According to r2SCAN with spin–orbit coupling, triclinic C14H20N2O3S [P-1] has a r2SCAN band gap with spin-orbit coupling of 3.09 eV.